wurtzite BP (space group P63mc), (10-10) surface, 11.0 Å film by PBE+D4 => electron affinity 4.49 eV
zinc(II) oxide (ZnO) (space group P4$_2$/mnm), (100) slab, 11.1 Å thin film by PBEsol => mean distance to the nearest neighbour 1.905 Å, distance between the film's outermost nuclei 8.903 Å, shortest distance between two atoms 1.849 Å
InGaAlAs$_3$ (space group Pmm2) by PBEsol => energy of formation -0.30 eV per atom
Sb$_3$GaSe$_4$Te$_2$ (space group Cm), sheet, 2-layer by r²SCAN (remark: doubtful) => electron affinity 4.57 eV
LaNi$_2$P$_2$ (space group I4/mmm), (100) slab, 7.9 Å thin film by LDA (remark: doubtful: it includes the strain energy of another functional's geometry) => surface energy 1.51 J/m²
Al2Si2O7, (001) film, about 9 Å thick (on the ordered crystal's own axes), with Sc for the outermost Al by PBEsol => calculated smallest direct gap 2.354 eV
ZrTiVN$_3$ (space group P3m1), (11-20) slab, 9.1 Å thin film by PBE => work function 2.99 eV
Ga3AlAs4 (space group Cm) by PBE => calculated smallest direct gap 0.947 eV [measured: Ga0.75Al0.25As (alloy, F-43m): band gap = 1.81 eV (film, 300 K, direct, reflectivity)]
ordered AlP$_{0.5}$Sb$_{0.5}$ (space group R3m), (11-20) slab, 8.3 Å thin film by PET-MAD-S 1.6 (machine-learned potential) => surface energy 0.64 J/m²
InGaAlN3 (space group P3m1), neutral Al vacancy (site 2 of 2), 36-atom cell, from the pure elements by PET-OMat-S (machine-learned potential) => defect formation energy 7.91 eV
wurtzite cadmium selenide, (11-20) slab, 4.3 Å thin film by r²SCAN => electron affinity 3.63 eV [measured: CdSe (hexagonal, P63mc): electron affinity = 4.95 eV]
HgZnSSe (space group R3m) by Stillinger-Weber (force field) => volume 24.0 Å³ per atom